Ca4 F4 S1 Se1 (space group No. 12) / r²SCAN+D3(BJ)-ATM (remark: doubtful) / hole mass (harmonic mean over directions): 1.038 m_e
stannite Cu2HgGeTe4 (space group I-42m) / MN15 / calculated smallest direct gap: 1.632 eV